Computed values

[PBEsol] CdSnSb2 (space group R3m), Al dopant on a Sn site, substituted fraction x = 1/7: substitution energy = -0.14 eV
[LDA] In2PAs (space group P3m1), Si dopant on an As site (site 3 of 3), with 16.7% silicon: calculated gap between filled and empty levels = 0.000 eV
[HSE06@PBE] Si3Ge2Sn (space group P3m1): calculated smallest direct gap = 0.803 eV
[r2SCAN+SOC] Hf2ZrCN2 (space group I4/mmm), Mo substituting for Zr, 1 in 5 (remark: doubtful: it includes the strain energy of another functional's geometry): substitution energy = 2.45 eV